DFT results

[r2SCAN] trigonal Fe₇GaAl₄ [P3̄m1]: magnetic moment = 1.39 Bohr magnetons per atom
[r2SCAN] orthorhombic CoNi₅Si₃ [Amm2] (remark: the magnetic order is undecided): magnetic moment = 0.10 Bohr magnetons per atom
[r2SCAN] CoPd2Se2 [Ibam]: magnetic moment = 0.00 Bohr magnetons per atom
[r2SCAN] triclinic Sn₇Ge₃ [P1]: magnetic moment = 0.00 Bohr magnetons per atom